First-principles data

At the r2SCAN+rVV10 level, PuNBr (P4/nmm) shows a magnetization of 0.77 T.